Computed values

[PET-MAD-S 1.6 (machine-learned potential)] FeHfInIr (space group F-43m), -2.4% biaxial strain in the (110) plane: strain-induced change in total energy = 23.36 meV/atom, mean in-plane stress (negative in compression) = -10.32 GPa